PET-OMat-S (machine-learned potential) run on Ca₄GeN₄ [P2₁/c, monoclinic] finished: volume = 15.8 Å³/atom
LDA run on SnGeSeTe, sheet, +1.6% uniaxial strain along a shortest lattice vector, other dimensions held finished: energy relative to the unstrained cell = 1.648 meV/atom, uniaxial stress, positive in tension = 1.425 N/m
PBE+U run on Gd₅B₈Ge₂ [P4/mbm, tetragonal] finished: volume = 14.8 Å³/atom
PET-OMat-S (machine-learned potential) run on Mo₂Ti₂C₃ [R3m, rhombohedral] finished: shear modulus (Hill average) = 91.51 GPa, Young's modulus (Hill average) = 240.4 GPa, elastic constant C11 = 415.5 GPa, elastic constant C12 = 142.2 GPa, elastic constant C13 = 125.6 GPa, elastic constant C33 = 330.4 GPa